Simulation summary

gas-phase reaction Nb(NMe2)5 → NbH(NMe2)4 + MeN=CH2 / PBE0-D3(BJ) (remark: not checked against measurements) / reaction enthalpy at 298 K 159.1 kJ/mol / ΔS(298 K, 1 bar) for the reaction 208 J/(mol K)
otherwise H-terminated Si(001)-(2×1) with rebonded SB steps, reaction BH3(g) → BH2* + H* (dissociative adsorption) at the two atoms of the upper terrace's last dimer (bare Si and bare Si), periodic surface cell, 4.73 nm² / rev-vdW-DF2//r2SCAN+rVV10 (remark: not checked against measurements) / adsorption energy before reaction (negative if bound) -2.03 eV / energy of reaction, from isolated reactants to product -2.00 eV
Cl-covered Si(001)-2×1, with one P atom just under the site, reaction H2(g) + Cl* → H* + HCl(g) (exchange with a surface group; the two bonds swap partners) at a surface Si atom, 2.36 nm² cell / r2SCAN+rVV10 (remark: not checked against measurements) / activation energy from the adsorbed state 1.97 eV / transition-state energy relative to the separated reactants 1.95 eV / reverse barrier height with respect to the products in their adsorbed state 1.32 eV
clean W(110) vs. a-Si3N4 bearing 4.3 NH2/nm² and 4.3 NH/nm², initial uptake of tetrakis(ethylmethylamido)hafnium after the inhibitor acetylacetone (enol) (100 Pa; a layer with a one-molecule gap in each cell wherever it stays), precursor partial pressure 10 Pa / transition-state theory on optB88-vdW//r2SCAN+rVV10 (no better than guessing on published processes) (remark: r2SCAN+rVV10 missed its lab check on sticking probabilities; first steps on ideal surfaces, not a film's selectivity; one patch of a glass that a learned potential made; the slab has a lower form; this approach missed its lab check on selectivity; uptake on W(110) is rough) / log10[uptake rate on W(110) / uptake rate on Si3N4] at 150 °C 20.2 / log10[uptake rate on W(110) / uptake rate on Si3N4] at 250 °C 15.8 / log10[uptake rate on W(110) / uptake rate on Si3N4] at 350 °C 12.8
P21/c-phase ZrO2 with 6.25% of cation sites Gd, 6.25% of cation sites Sc and 3.12% of O sites vacant to compensate charge, fully relaxed, single Zr28Gd2Sc2O62 SQS / HSE06 on r2SCAN+rVV10 geometries (remark: not checked against measurements; a more distorted form of the stress-free polar phase is lower; 4f levels left out) / E_HOMO − E_HOMO(polar Pca2_1 phase), anion-aligned -0.08 eV / CBO with respect to the polar Pca21 phase, aligned at the anions 0.14 eV
Ir(111) (clean surface), Si atom (in Br2Si; bonded to 2 Br, and to 2 Ir of the surface) of reacted SiBr4 (split into Br2Si (on Ir) and 2 × Br (on Ir)), at a coverage of 0.98/nm² / r2SCAN ΔSCF on r2SCAN+rVV10 geometries (remark: its lab check passed, but had no case like this; other products may be lower) / Si 2p3/2 XPS peak position on a Fermi-referenced binding-energy scale calibrated with one measured line 100.25 eV
beta-Ga2O3 (C2/m), C on O's site, on the O site with 3 Ga neighbours at a mean 1.87 Å, net spin 0 μB at charge +2 and 1 μB at charge +1, in a metastable form at charge +2 / DD-r2SCAN + one-dimensional multiphonon theory with HSE06 coupling (remark: one charge is never the lowest (negative U); a lower electronic state was found; the host also self-traps holes; the repulsion is overstated; such values missed their lab check badly, and real capture can be far faster) / direct nonradiative multiphonon hole capture cross section at room temperature, initial charge state +1 7.8e-21 cm²
H2S adsorption complex on clean Pd(111), molecular adsorption, coverage 0.95 nm⁻² / vdW-DF2 (remark: the same calculation in r2SCAN+rVV10 missed its lab check) / adsorbate binding energy Eb (more negative = stronger binding) -0.63 eV
B20 AlPd / DFT (PBEsol) (remark: not checked against measurements) / ρλ at constant λ 18.8 ×10⁻¹⁶ Ω m²
HF adsorption complex on clean Mo(110), coverage 0.89 per nm², reacted: split into F (on Mo) and H (on Mo), 1 F-H bond opened / RPBE (remark: the same calculation in r2SCAN+rVV10 missed its lab check; other products may be lower) / adsorption energy with surface reaction, referenced to the gas-phase molecule (exothermic negative) -1.53 eV
decomposition step of surface-bound cyclic CH(O)CHCHCHCHCHCHCH to cyclic C(O)CHCHCHCHCHCHCH plus adsorbed H on Cu(111) / harmonic transition-state theory on optB88-vdW//rev-vdW-DF2 (remark: the same calculation in rev-vdW-DF2 missed its lab check on barriers) / 200 °C forward rate constant, log10(k/s⁻¹) 7.7 / 300 °C forward rate constant, log10(k/s⁻¹) 8.8 / 400 °C forward rate constant, log10(k/s⁻¹) 9.5 / log10(k_rev/s⁻¹) at 300 °C, per site at unit coverages 3.5
cleavage of fluorine from surface-bound CF3C(O)CC(CF3)O, with CF2C(O)CC(CF3)O and F both staying adsorbed, on θ-CuAl2(001) terminated by aluminum / optB88-vdW//rev-vdW-DF2 (remark: the same calculation in rev-vdW-DF2 missed its lab check) / transition-state energy relative to the adsorbed reactant 0.03 eV
amorphous InGaZnO4 (cooled at 270 K/ps), O atom (bonded to 3 In and 1 Zn; 3.06 Å from the defect) at an O vacancy holding one H (charge -1; as H on metal; the missing O was bonded to 1 In, 1 Ga and 2 Zn; nearest metals Ga at 1.9 Å, Zn at 2.1 Å, In at 2.3 Å, Ga at 2.4 Å and Zn at 2.5 Å) / r2SCAN meta-GGA (remark: not checked against measurements; a learned potential made the glass; metals trap two of the electrons, and in HSE06 such forms are almost never as stable as charge +1; without the cell's charged background, about 0.2 eV higher per unit of positive charge; with the core hole its sign may differ) / O 1s binding energy shift in the initial-state approximation, relative to the O mean in the pristine film -0.38 eV / defect-induced initial-state shift in the O 1s binding energy of the same atom 0.00 eV
the gas-phase ligand exchange WOCl4 + Zn(C2H5)2 → WO(C2H5)Cl3 + Zn(C2H5)Cl / transition-state theory with Eckart tunneling on r2SCAN-D4//ωB97X-D3(BJ) (ωB97X-V for some structures) (remark: not checked against measurements; overstated, as the saddle lies below the reactants; another path may be far faster) / common logarithm of the high-pressure limiting rate coefficient in cm³ molecule⁻¹ s⁻¹ at 100 °C -12.7 / common logarithm of the high-pressure limiting rate coefficient in cm³ molecule⁻¹ s⁻¹ at 200 °C -13.3 / common logarithm of the high-pressure limiting rate coefficient in cm³ molecule⁻¹ s⁻¹ at 300 °C -13.7 / common logarithm of the high-pressure limiting rate coefficient in cm³ molecule⁻¹ s⁻¹ at 400 °C -13.9
[AlF4(H2O)2]⁻(aq), octahedral coordination, spin singlet / ωB97M-V/SMD//B3LYP-D4 with 12 explicit outer waters / summed IAO partial charge of the outer waters -0.03 e
an isolated pair of neutral C and Cl atoms, lowest electronic state found, relative to the separate atoms / scalar-relativistic CCSD(T) (remark: not checked against measurements) / interatomic potential at 0.8 Å 68.05 eV / interatomic potential at 0.9 Å 37.94 eV / interatomic potential at 1 Å 19.64 eV / interatomic potential at 1.1 Å 8.824 eV / interatomic potential at 1.2 Å 2.567 eV / interatomic potential at 1.3 Å -0.946 eV